DFT results

RPBE//rev-vdW-DF2 run on reaction N2H4* → NH2NH* + H* on Ru(0001) precovered with 0.6 cymene per nm², 1.59 nm² cell, cymene: p-cymene (remark: not checked against measurements) finished: ΔE_r (each adsorbed species calculated separately) = -0.65 eV
rev-vdW-DF2//r²SCAN+rVV10 run on bare Mo(110), reaction WCl5 → WCl4* + Cl* (dissociative adsorption), 1.12 nm² cell (remark: not checked against measurements) finished: energy of reaction, from isolated reactants to product = -6.04 eV, best-site reaction energy, separated reactants to product (best of the sites found) = -6.89 eV